Calculated properties

compound & space group & case & theory & remark & result \\
\hline
Ge & - & F in an interstitial position, in the lowest-energy configuration along its migration path & r2SCAN & this method missed its lab check & one third of the trace of the isotropic elastic dipole tensor, Tr(P)/3, in the -1 charge state with the Fermi energy at the valence-band edge (positive if the defect expands the lattice) 2.8 eV \\
adsorbed IrO(Me-amd) on iridium (111) & - & Me-amd: N,N'-dimethylacetamidinate & rev-vdW-DF2 & this method missed its lab check & formation energy E$_{f}$ with respect to solid iridium and gaseous CH$_{4}$, NH$_{3}$, H$_{2}$O and H$_{2}$ 4.38 eV \\
T-phase (P4mm) BaTiO$_{3}$ (001) layer between two grounded Al (001) contacts & - & 17 cation planes thick, ending in BaO, fcc Al strained to fit the film, abrupt single-domain model & PBEsol on r2SCAN+rVV10 geometries & the same calculation in r2SCAN+rVV10 missed its lab check; an electrode reconstructed; sensitive to spin; carriers spilled into the film in r2SCAN+rVV10, so barriers and fields reflect a pinned band edge, not the interface; rough, as the potential in the film isn't linear; includes any change in the interface's bonding & change in electron barrier height on polarisation reversal (pointing away from the electrode minus towards it) 0.02 eV \\
MgSiO$_{3}$ in the amorphous state & - & reaction Mg-O + H2O → Mg-OH + H-O of one molecule with one Mg-O bond, at one 1.99 Å bond picked as typical, with the attacked Mg bonded to 5 O, and the leaving O to 1 Si and 2 Mg at angles of 121° and 145° to the bond, at the transition state & r2SCAN+rVV10 & a learned potential made the glass; other bonds change too; the attacked bond doesn't fully break; the product is barely a minimum & partial charge of the attacked magnesium from Bader analysis 1.71 e; Bader effective charge of the departing O atom -1.52 e; Bader effective charge of the O atom originating from the molecule -1.42 e; transferred-H Bader charge 0.66 e \\
aqueous oxidation of the Si-H bond of SiH-H on an edge of a ten-atom cage cut from silicon and capped with H, as on a (100) face (a cluster model of silicon) by peracetic acid & - & reactants plus 3 explicit H2O, etchant conc. 1 M, multistep oxidative route & PBE0-D3(BJ)/SMD//B3LYP-D4 & this method missed its lab check; the change with temperature is unreliable & decadic logarithm of the Eyring–Polanyi rate per bond in s⁻¹ at 80 °C with etchant at 1 mol dm⁻³ -5.7 \\
wurtzite AlN with 8.33% Mg and 8.33% Zr on the cation sublattice & - & zero external stress, single Al$_{40}$Mg$_{4}$Zr$_{4}$N$_{48}$ SQS cell, concerted ferroelectric switching via layered hexagonal geometry & LDA & not checked against measurements & ΔE$_{sw}$ (switching barrier) 120.4 meV per formula unit; relative energy of the reversed state (initial state = 0, dopants not redistributed) 3.1 meV per formula unit; ferroelectric polarization P$_{s}$ along c, half of the total reversal 2P_s 123.8 μC cm⁻² \\
wurtzite GaN with charge-compensating vacancies on 4.17% of cation sites and 4.17% of N sites & - & Ga$_{46}$N$_{46}$ supercell, cell relaxed to zero stress, no domain walls & LDA & - & elastic constant C$_{11}$ 312 GPa; elastic constant C$_{12}$ 118 GPa; elastic constant C$_{13}$ 84 GPa; elastic constant C$_{33}$ 332 GPa; elastic constant C$_{44}$ 76 GPa \\
amorphous Si$_{3}$N$_{4}$ surface with 4.3 NH$_{2}$ nm⁻² and 4.3 NH nm⁻² & - & reaction N-H* + EtI → N-C2H5* + HI (EtI = iodoethane), 1.16 nm² supercell, gas pressure 10 Pa & transition-state theory on r2SCAN+rVV10 & this method missed its lab check on sticking probabilities; its edge-sharing tetrahedra may be unusually reactive; one patch of a glass that a learned potential made; the adsorbed product is no minimum; the slab has a lower form & log10 of the site-normalised net rate (s⁻¹) at 150 °C, parallel reactions not considered -8.1; log10 of the site-normalised net rate (s⁻¹) at 250 °C, parallel reactions not considered -6.5; log10 of the site-normalised net rate (s⁻¹) at 350 °C, parallel reactions not considered -5.4; log10 of the site-normalised net rate (s⁻¹) at 450 °C, parallel reactions not considered -4.6 \\
bare (110) face of molybdenum & - & reaction C2H5O* + H2O → EtOH + OH* at a full inhibitor layer of ethanol (bound by EtOH → C2H5O* + ½ H2; 5.9 per nm²), supercell area of 1.54 nm² & r2SCAN+rVV10 & this method missed its lab check on layers' densities and losses; a barrierless path may exist; the reference surface relaxed to a lower form & apparent activation energy relative to the separated reactants -0.56 eV \\
H2O adsorbed on bare Nb(110) & - & coverage 0.81 per nm², intact & rev-vdW-DF2 & the same calculation in r2SCAN+rVV10 missed its lab check; at best metastable, as a reacted form is lower in r2SCAN+rVV10 & adsorption energy E$_{ads}$ (negative = exothermic) -0.69 eV \\
a-InGaZnO (In:Ga:Zn = 4:2:3) & - & In atom (bonded to 5 O; 2.52 Å from the defect) at an O vacancy holding one H (charge +1; as H on metal; the missing O was bonded to 2 In and 2 Ga; nearest metals Ga at 1.8 Å, Ga at 2.1 Å, In at 2.5 Å, In at 2.5 Å and Zn at 3.2 Å) & r2SCAN & not checked against measurements; a learned potential made the glass; without the cell's charged background, about 0.2 eV higher per unit of positive charge; with the core hole its sign may differ & In 1s BE shift (initial state only) vs. mean In BE of the defect-free film 0.27 eV; change in the atom's initial-state In 1s binding energy on introducing the defect 0.20 eV \\
polar orthorhombic (Pca21) HfO$_{2}$ with In on 6.25% of the cation sites and compensating vacancies on 1.56% of the O sites & - & (001) film, equibiaxial strain +2%, one SQS realization, cell contents Hf$_{30}$In$_{2}$O$_{63}$ & r2SCAN+rVV10 & not checked against measurements & mean static relative permittivity at constant strain 22.8; ε$_{⊥}$ (static, normal to the film plane, fixed strain) 23.4; orientationally averaged ε$_{∞}$ 4.68; ε$_{11}$^S (static, a = long axis) 19.6; strain-clamped static dielectric constant ε$_{bb}$ 25.4; clamped static relative permittivity along the polar axis c 23.4 \\
one Cd atom on free-standing pristine monolayer 1T-HfSe2 & - & - & RPBE on r2SCAN+rVV10 geometries & the same calculation in r2SCAN+rVV10 missed its lab check; may not be converged & saddle-point energy for passing through, measured from the free-atom limit 4.02 eV \\
gas-phase reaction SnCl3(NHiPr) → SnCl3 + NHiPr & - & - & a collision-limit estimate on PBE0-D3(BJ) & not checked against measurements & log10(k∞,max/s⁻¹) at 200 °C -9.1; log10(k∞,max/s⁻¹) at 300 °C -3.9; log10(k∞,max/s⁻¹) at 400 °C -0.4 \\
monoclinic ZrO$_{2}$, space group P21/c, doped with nickel (6.25% of cation sites) and containing 3.12% compensating oxygen vacancies & - & unstressed, disorder represented by a single Zr$_{30}$Ni$_{2}$O$_{62}$ quasirandom cell & HSE06 on r2SCAN+rVV10 geometries & not checked against measurements & calculated bandgap energy (counting any defect levels) 4.4 eV \\
molybdenum adatom on ruthenium (10$\bar{1}$0) & - & - & RPBE & the same calculation in r2SCAN+rVV10 missed its lab check on metal adatoms; the program warned about an electronic state; the slab's magnetism may be an artefact & adsorption energy referenced to the isolated gas-phase atom (negative if bound) -4.952 eV \\
InGaZnO$_{4}$ in the amorphous state & - & O atom (bonded to 1 In and 2 Ga; 1.96 Å from the defect) at an O vacancy holding two H (charge +2; as one H on metal and a hydroxyl; the missing O was bonded to 1 In and 2 Ga; nearest metals Ga at 1.9 Å, Ga at 2.1 Å, In at 2.3 Å, Zn at 2.9 Å and Zn at 3.1 Å) & LAK on r2SCAN geometries & such values missed their lab check; a learned potential made the glass; includes a lasting rearrangement of the glass & C_Q(¹⁷O) 4.88 MHz \\
Al$_{5}$Mo & R$\bar{3}$c, no. 167 & Mo_Al-V_Al pair & RPBE + transition-state theory with r2SCAN vibrations & the same calculation in r2SCAN missed its lab check on diffusion in compounds & base-10 logarithm of the point-defect diffusivity (cm²/s) at 300 °C for migration within the basal plane -15.7 \\
the aqueous conversion of [VO2(C2H4NO2)(H2O)] (trigonal bipyramidal, singlet, ligand bound by 1 amine N and 1 carboxyl O) to [VO2(C2H4NO2)(H2O)2] (octahedral, singlet, ligand bound by 1 amine N and 1 carboxyl O) & - & balanced by liquid water; ligand, in any protonation state: glycinate & ωB97M-V/SMD//B3LYP-D4 with 12 explicit outer waters and a learned potential's vibrations & not checked against measurements; unsure by about 10 kJ/mol & standard free energy change ΔG° at 25 °C 15.0 kJ mol⁻¹ \\
a-Ga-Zn-O (cation ratio Ga:Zn = 1:1) & - & H atom (neighbours Zn at 1.68 Å (which has 3 O), Ga at 2.08 Å (4 O); nearest O at 2.41 and 2.53 Å; H at 1.52 Å) with the most spin in its sphere at an O vacancy holding two H (charge +1; as two H on metals; the missing O was bonded to 2 Ga and 1 Zn; nearest metals Ga at 2.0 Å, Zn at 2.0 Å, Ga at 2.4 Å, Zn at 3.1 Å and Ga at 3.2 Å) & LAK on r2SCAN geometries & a learned potential made the glass; the structure isn't a minimum in HSE06; this form is never the stable one in HSE06 & ¹H Fermi contact hyperfine coupling 608 MHz; ¹H hyperfine interaction along the principal axis of weakest coupling 604 MHz; principal hyperfine parameter A$_{ii}$ of ¹H (second largest in magnitude) 607 MHz; ¹H HFCC (largest-magnitude principal component) 612 MHz \\
pair of neutral Mo and Pd atoms in vacuum & - & lowest state found, head-on (180° c.m. scattering), c.m. energies & scalar-relativistic PBE0 & not checked against measurements & minimum approach distance at an energy of 1000 eV 0.688 Å; minimum approach distance at an energy of 3000 eV 0.4875 Å \\
single F atom inserted into amorphous Ru$_{50}$Ta$_{50}$ & - & in one cell, at the highest saddle of the easiest endless path, with nearby atoms Ta 2.07, Ta 2.08, Ru 2.18 Å away, without zero-point energy & PBEsol on rescaled r2SCAN geometries & not checked against measurements; a saddle's energy may be too low, if the glass itself settled; for H in metallic glasses such barriers are mostly above the measured ones; a learned potential made the glass & activation energy of permeability (per atom, from F$_{2}$ gas) -0.37 eV; diffusion energy barrier 1.91 eV \\
gas-phase reaction InMe2(OH) → InMe(OH) + Me & - & - & a collision-limit estimate on ωB97M(2)//PBE0-D3(BJ) & not checked against measurements & log10(k∞,max/s⁻¹) at 200 °C -11.0; log10(k∞,max/s⁻¹) at 300 °C -5.9; log10(k∞,max/s⁻¹) at 400 °C -2.3 \\
non-defect O atom near the interface of a-InGa$_{3}$Zn$_{2}$O$_{8}$ with an a-Al$_{2}$O$_{3}$ overlayer & - & 2.8 Å into the amorphous InGa3Zn2O8 from interface 2, total charge +1, reaction: O-H → H on another O, sought towards the channel's middle & HSE06 & one path at one site in one model; the products have a lower arrangement; not checked against measurements & reverse reaction barrier 0.25 eV; reaction energy ΔE$_{r}$ (E$_{FS}$ − E$_{IS}$) 0.12 eV \\